compound, symmetry, system, method, remark, substitution energy [eV]
HgTe4Zn3, "P1, no. 1", "Se(Te) (site 4 of 4), 1 in 16", DFT (LDA), doubtful: it includes the strain energy of another functional's geometry, -0.23
Cu2V3, "I4/mmm, no. 139", "Zn(Cu), 1 in 10", DFT-r2SCAN, -, -0.13
In6MgZr5, "P-1, no. 2", "Hf(Zr) (next to 8 In, 1 Mg and 3 Zr), 1 in 10", DFT-PBEsol, -, 0.36
Ga3RuY, "Pm-3m, no. 221", "Al(Ga) (14-fold site), 1 in 18", MACE-MPA-0 (machine-learned potential), -, 0.11
AgHfZr, "I4mm, no. 107", "Na(Zr), 1 in 9", DFT-HSE06, -, 2.44
YScAlInN4, Cm, "O substituting for N (next to 2 Al, 1 In, 1 Sc and 2 Y), 1 in 16", DFT-r2SCAN, -, -2.15
AlCa2Zn3, "P63/mmc, no. 194", "Mg(Zn), 1 in 18", DFT-r2SCAN, -, 0.42
Bi2GeRh3, "Cm, no. 8", "Cd(Bi), 1 in 12", DFT-PBEsol, -, 0.59
CoHfSi, "Pnma, no. 62", "Pd(Co), 1 in 8", DFT-r2SCAN, -, -0.17
Rh3Y7, "P63mc, no. 186", "Zr(Y) (site 1 of 3), 1 in 28", DFT-HSE06, -, 0.44
RhSn2, "I4/mcm, no. 140", "In(Sn), 1 in 16", r2SCAN+rVV10+SOC, doubtful: it includes the strain energy of another functional's geometry, -0.09
Mg5Zn, "R32, no. 155", "Ga(Zn), 1 in 8", DFT-HSE06, -, -0.17
MgCd4Hg3S8, P3m1, "Sb substituting for Hg (site 3 of 3), 1 in 9", AM05, doubtful: it includes the strain energy of another functional's geometry, 1.59
Sr2Au2Ge3, P21/m, "Si substituting for Ge (9-fold site), 1 in 12", DFT-HSE06, -, 0.23
orthorhombic AgCNS, Pnnm, "W substituting for Ag, 1 in 8", DFT-HSE06, doubtful: it includes the strain energy of another functional's geometry, 4.56
Ge4Ir, "P3121, no. 152", "Y(Ir), 1 in 6", DFT-PBEsol, -, 1.62
Nb2Mo2S3Se5, Cm, "As substituting for Se (site 1 of 5), 1 in 15", rVV10, doubtful: the cell isn't fully relaxed, 1.38
HgZnTe2, P1, "Cd substituting for Zn (site 1 of 3), 1 in 6", DFT (LDA), doubtful: it includes the strain energy of another functional's geometry, -0.03
PtS7SeSn3, "Cm, no. 8", "Sb(S) (site 4 of 5), 1 in 14", vdW-DF-cx, doubtful: it includes the strain energy of another functional's geometry, 1.67
AgLa5Sn2, "I4/mmm, no. 139", "Li(Ag), 1 in 4", DFT-r2SCAN, -, -0.15
AlAu4Sn3Sr2, "P-4m2, no. 115", "Eu(Sr), 1 in 6", DFT-r2SCAN, doubtful: it includes the strain energy of another functional's geometry, -0.08
Nb5Se4, I4/m, "Ce substituting for Nb (12-fold site), 1 in 15", SevenNet-0 (machine-learned potential), -, 0.81
AuSb, "Pnma, no. 62", "Bi(Sb), 1 in 16", DFT (LDA), doubtful: it includes the strain energy of another functional's geometry, 0.03
LaTaO4, Cmc21, "Bi substituting for Ta, 1 in 4", MACE-MPA-0 (machine-learned potential), -, 7.84
AlFe14Si, "P4/mmm, no. 123", "Ni(Fe) (site 3 of 5), 1 in 28", DFT-PBEsol, -, 0.36
CaLa2NSn, "P2/m, no. 10", "P(N), 1 in 6", MACE-MPA-0 (machine-learned potential), -, 1.06
Au2Bi2Sn, "P-1, no. 2", "Cd(Au) (7-fold site), 1 in 12", DFT (LDA), doubtful: it includes the strain energy of another functional's geometry, 0.22
AlCo3NbNi3, "Amm2, no. 38", "Sn(Al), 1 in 4", DFT-PBEsol, -, 1.03
Al2CdS3Se, "P1, no. 1", "Br(Se), 1 in 5", DFT-PBEsol, -, 1.43
theta-NTa, -, "Rh(Ta), 1 in 18", r2SCAN+rVV10, -, 3.92
SbSr4Te3, "Pm-3m, no. 221", "Sn(Sb), 1 in 4", MACE-MPA-0 (machine-learned potential), -, 1.13
O1-NiO2, -, "Cu(Ni), 1 in 9", HSE06+D3(BJ), doubtful: it includes the strain energy of another functional's geometry, 3.33